Calculated properties

At the SevenNet-l3i5 (machine-learned potential) level, TiCoNiZn (F-43m) (remark: without LO-TO splitting) shows a highest optical phonon frequency at Γ of 213 1/cm.

According to PET-OMat-S (machine-learned potential), tetragonal IrCu3 intermetallic (P4/nmm) (remark: without LO-TO splitting) has a highest optical phonon frequency at Γ of 242 1/cm.

At the PET-OMAD-S (machine-learned potential) level, LaRhGa (P63/mmc) (remark: doubtful: it relaxed to a cell whose proportions differ from the given one's by over 8%; without LO-TO splitting) shows a highest optical phonon frequency at Γ of 189 1/cm.

According to PET-OMat-S (machine-learned potential), hexagonal MnAl5 intermetallic (P-62m) (remark: without LO-TO splitting) has a highest optical phonon frequency at Γ of 414 1/cm.